First-principles data

compound	symmetry	case	method	result
spinel sodium molybdate	-	Tc_Mo	the study of a defect in HSE06 (with r²SCAN+rVV10's lattice and size correction)	dopant donor level below the CBM (HSE06) 2.94 eV; defect acceptor charge transition level (CTL) relative to E_V from the HSE06 hybrid functional 4.88 eV; distance of the deepest charge transition level from the closer band edge, calculated with HSE06 2.94 eV
Zn3Ge2Te6	#156	-	r²SCAN+rVV10	D_calc 5.94 g/cm3; decomposition energy ΔE_d (compound minus competing phases) 101 meV/atom; energy of cohesion 2.76 eV atom⁻¹; Fermi-level density of states 0.49 per eV per atom
Sc4ZrN4(10-17)	#166	-	DFT (r2SCAN)	E_surf 1.5 J/m2
LiGeTa2O6	#160	-	DFT (r2SCAN)	D_calc 6.95 g/cm3; decomposition energy ΔE_d (compound minus competing phases) 272 meV/atom; energy of cohesion 6.27 eV atom⁻¹; Fermi-level density of states 0.25 per eV per atom